First-principles data

- Cu<sub>2</sub>LaPt<sub>3</sub> (space group Cmmm): DFT-r2SCAN average distance from Pt to its 6 nearest neighbors 2.664 Å
- Pt4S3Se3Te2 (space group Pm): DFT-PBEsol average distance from Pt to its 6 nearest neighbors 2.511 Å